Simulation summary

optB86b-vdW predicts that alpha-CF4 (space group C2/c) (at 0.5 GPa) has an effective mass of electrons of 0.68 m0.

BEEF-vdW predicts that Ga₃In₂P₄Sb (space group R3m) has a K0 of 58 GPa.

HSE06 gives Ta₂CuSb₃ (space group P4̄m2) a N(E) within ~0.2 eV of EF of 0.459 states/eV per atom, a G_VRH of 82.66 GPa, a modulus of elasticity (Hill average) of 207.1 GPa, an elastic tensor component C11 of 201.1 GPa, an elastic tensor component C12 of 108.0 GPa and an elastic tensor component C13 of 93.68 GPa.

BEEF-vdW gives Mo3Cr5 (space group P4/mmm) an atomic volume of 13.3 Å^3/atom.

r2SCAN predicts that In₂Cu₂CaS₅ (space group P1) has a theoretical min. direct gap of 0.486 eV.

LDA predicts that La2AgAuGa4 (space group Amm2) has a N(E) within ~0.2 eV of EF of 0.397 states/eV per atom.

MS-PBEl predicts that Ge₃S₂Te₄ (space group P3m1) has a N(E) within ~0.2 eV of EF of 0.656 states/eV per atom.

SevenNet-l3i5 (machine-learned potential) predicts that Ru₂BiKO₆ (space group P4/mmm) has an elastic tensor component C44 of 44.56 GPa, a νH of 0.381, a vL (polycrystal) of 5.785 km s⁻¹, a polycrystalline transverse sound velocity of 2.541 km s⁻¹ and a Debye temperature ΘD from the average sound velocity of 368.0 K.